Simulation summary

r2SCAN+rVV10 predicts that the etch step (*O)3Si(NH2) + HF(g) → (*O)3SiF + NH3(g) (HF replacing NH2) on OH-terminated SiO2(101) (α-cristobalite, single silanols, 4.9 OH nm⁻²) (A_cell = 1.63 nm²) (remark: this method missed its lab check on barriers) has an intrinsic activation barrier (referenced to the adsorbed reactants) of 0.98 eV, a saddle-point energy relative to the separated-reactant asymptote of 0.11 eV and an activation energy of the reverse reaction starting from the adsorbed products of 1.18 eV.